Calculated properties

r2SCAN+D4 predicts that BiGaO3 (Cm) has an average volume per atom of 12.8 Å³ per atom.
MS2 predicts that AlZn2Ca2 (Immm, no. 71) (remark: doubtful: it includes the strain energy of another functional's geometry) has an E_form of -0.25 eV atom⁻¹.
r2SCAN+rVV10 gives FeMnSe2 (P-4m2, no. 115) an E_form of -0.28 eV atom⁻¹.
DFT (r2SCAN) predicts that Tl2MnSnSe4 (I-42m) has an E_form of -0.61 eV atom⁻¹.
DFT (r2SCAN) predicts that In2Zn2NiPdZr2 (P-4m2, no. 115) has a lowest zone-center optical phonon frequency (negative if imaginary) of 47.69 1/cm.
PET-MAD-S 1.6 (machine-learned potential) gives zinc-blende BP (F-43m) (-3.6% biaxial strain in the (111) plane, other dimensions held) a strain energy of 47.07 meV per atom and an average in-plane stress (tensile positive) of -19.46 GPa.
hybrid DFT (HSE06) gives Mo4N3 (I4/mmm, no. 139) a theoretical E_g of 0.00 eV.
PET-OMat-S (machine-learned potential) predicts that Ti2Zr2GeSi (P4mm, no. 99) (under biaxial strain of +1% in the (001) plane) has a lowest zone-center optical phonon frequency (negative if imaginary) of 122.8 1/cm.
PBEsol+DMFT predicts that Cu2RuTa (I4/mmm, no. 139) has a largest long-lived d-shell local moment in the paramagnetic state of 0.000 μ_B, a largest unscreened (instantaneous) d-shell local moment of 1.449 μ_B and a m*/m_band of 1.026.
DFT-PBEsol predicts that BeCaGe (F-43m, no. 216) has a conduction-band effective mass of 0.36 m_e.
r2SCAN+D3(BJ) gives PtSnZr2Se4Te4 (Cm, no. 8) a maximum zone-centre phonon frequency ω_max of the modelled cell of 253.2 1/cm and a mixing energy relative to ZrPtSe2Te2 and ZrSnSe2Te2 in the Pm structure of 10.46 meV per atom.
DFT (LDA) predicts that Hg6SeTe5 (P-4m2, no. 115) has a theoretical E_g of 0.00 eV.
DFT (r2SCAN) predicts that TaTlBa2O6 (Fm-3m, no. 225) (lattice fixed to that of Ra2TlTaO6) has a ⟨d_NN⟩ of 2.226 angstrom and a Ba-site bond length averaged over the 12 nearest neighbours of 3.014 angstrom.
DFT-PBEsol gives HfNi2Si2 (I4/mmm) (at 20 GPa) a DOS within ~0.2 eV of E_F of 0.530 states/eV per atom.
DFT (r2SCAN) gives Pb3S2Se (C2/c, no. 15) (-2.4% equibiaxial strain in (001), other strain components zero) a theoretical E_g of 0.35 eV.
DFT (LDA) gives Sn3Si2Ge (Imm2) (-1.5% biaxial strain in the (001) plane, other dimensions held) (remark: without LO-TO splitting) a highest-frequency Γ mode without LO–TO splitting of 404 1/cm.
AM05 gives alpha-Ta (under uniaxial strain of -1% in the [001] direction) a product of resistivity and electron mean free path in the ab plane of 4.295 10⁻¹⁶ Ω m² and a c-axis resistivity–mean free path product of 4.101 10⁻¹⁶ Ω m².
DFT-PBEsol gives CaSiAs2 (I-42d, no. 122) (remark: doubtful) a static dielectric constant ε_0 of 25.4.
SCAN predicts that In2Ag2GeO6 (C2/m, no. 12) has an average volume per atom of 14.6 Å³ per atom.
MACE-MPA-0 (machine-learned potential) predicts that NbTaTi2C4 (Pmm2, no. 25) has a B_0 of 307 GPa.
DFT-PBEsol gives Ga4As3Sb (R3m, no. 160) an E_form of -0.24 eV atom⁻¹.
DFT-PBEsol predicts that Nb3Mn2Ag (P4/mmm) has a theoretical E_g of 0.00 eV.
SevenNet-0 (machine-learned potential) predicts that Ca2Pd4SiGeAs2 (Amm2) (remark: without LO-TO splitting) has a highest-frequency Γ mode without LO–TO splitting of 317 1/cm.
SOGGA predicts that FePt2Hg (P4/mmm) has a DOS within ~0.2 eV of E_F of 0.590 states/eV per atom, a Fermi velocity averaged over the Fermi surface of 5.096 10⁵ m/s, a near-E_F spin polarization of -46.55 % and a largest on-site spin moment of 2.982 μ_B.